Simulation summary

amorphous Al2O3 with 7.2 OH per nm², reaction [C4H10N]* + MoO2Cl2 → Cl* + [C4H10N]MoO2Cl* at a full inhibitor layer of butylamine (bound by BuNH2 + OH* → C4H10N* + H2O; 3.6 per nm²), less one molecule per cell,, 1.11 nm² cell, gas at 10 Pa
functional: transition-state theory on rev-vdW-DF2//r2SCAN+rVV10
remark: not checked against measurements; an unconfirmed saddle; one patch of a glass that a learned potential made; other bonds change too; the slab has a lower form; with estimated vibrations
base-10 logarithm of the unimolecular rate constant from the adsorbed state in s⁻¹ at 400 °C: 3.8

amorphous InGaZnO4 of low density (5.24 g/cm³), O atom (bonded to 2 In, 1 Ga and 1 Zn; 2.31 Å from the defect) at an O vacancy (charge +2; the missing O was bonded to 2 In, 1 Ga and 1 Zn; nearest metals Zn at 1.9 Å, Ga at 2.0 Å, In at 2.3 Å, In at 3.1 Å and In at 3.6 Å)
functional: HSE06 on r2SCAN geometries
remark: such values missed their lab check; a learned potential made the glass; includes a lasting rearrangement of the glass
C_Q (e²qQ/h) of ¹⁷O: -1.31 MHz

amorphous In-Ga-Zn-O (In:Ga:Zn = 1:2:1), O atom (bonded to 2 Ga and 1 Zn at 1.82 to 2.02 Å), quenched structure 3, no defects
functional: LAK on r2SCAN geometries
remark: such values missed their lab check; a learned potential made the glass
C_Q (e²qQ/h) of ¹⁷O: 4.52 MHz

clean (0001) surface of ruthenium, reaction Ru(cymene)(chd) → C16H21Ru* + H* (by C-H scission; Ru(cymene)(chd) = (1,3-cyclohexadiene)(p-cymene)ruthenium) at a full inhibitor layer of acetylacetone (enol) (bound by Hacac → C5H7O2* + ½ H2; 2.5 per nm²), less one molecule per cell,, lateral cell area 1.57 nm², under 10 Pa of gas
functional: transition-state theory on optB88-vdW//r2SCAN+rVV10
remark: not checked against measurements; a spectator ligand has slipped on or left its metal; assumes that the H is carried off; other bonds change too; the top may be a constrained point on the way into the layer; with estimated vibrations
log10(net TOF / s⁻¹) at 150 °C, without competing reactions: 0.2
log10(net TOF / s⁻¹) at 250 °C, without competing reactions: -0.4
log10(net TOF / s⁻¹) at 350 °C, without competing reactions: -0.7